Simulation summary

formula & case & theory & remark & result \\
\hline
technetium–ruthenium neutral-atom pair in isolation & collision: head-on, energy: CM frame, electronic state: lowest found & scalar-relativistic Hartree-Fock & not checked against measurements & distance of closest approach (at 10 eV) 1.621 Å; distance of closest approach (at 30 eV) 1.366 Å; distance of closest approach (at 100 eV) 1.123 Å; distance of closest approach (at 300 eV) 0.908 Å; distance of closest approach (at 1000 eV) 0.684 Å; distance of closest approach (at 3000 eV) 0.4848 Å \\
beryllium–iodine neutral-atom pair in isolation & collision: head-on, energy: CM frame, electronic state: lowest found & scalar-relativistic r²SCAN & not checked against measurements & distance of closest approach (at 1000 eV) 0.3782 Å; distance of closest approach (at 3000 eV) 0.2351 Å \\
technetium–tellurium neutral-atom pair in isolation & collision: head-on, energy: CM frame, electronic state: lowest found & scalar-relativistic MP2 & not checked against measurements & distance of closest approach (at 1000 eV) 0.710 Å; distance of closest approach (at 3000 eV) 0.510 Å \\
an isolated pair of neutral Mg and Ru atoms & lowest electronic state found, head-on collision, by centre-of-mass energy & scalar-relativistic ωB97M-V & not checked against measurements & distance of closest approach (at 1000 eV) 0.504 Å; distance of closest approach (at 3000 eV) 0.3347 Å \\